Calculated properties

Sc2Sr2O5 (space group C2/m, no. 12); PBEsol; volume: 14.6 Å³/atom